DFT results

When ε-dititanium nitride is calculated with revPBE, the mean density of states in a window of roughly ±0.2 eV centred on EF is 0.472 states/eV per atom.
We ran r2SCAN+D3(BJ) on hexagonal BeAl in P-6m2, hexagonal (at p = 8 GPa) and found that its mean density of states in a window of roughly ±0.2 eV centred on EF is 0.360 states/eV per atom.